Computed values

TM gives NaRa$_{2}$O$_{6}$Cl [Fm-3m] an electron effective mass of 0.42 electron masses.
r²SCAN+D3(BJ)-ATM predicts that Mg$_{2}$AlBiO$_{6}$ [R3] has an electron effective mass of 0.45 electron masses.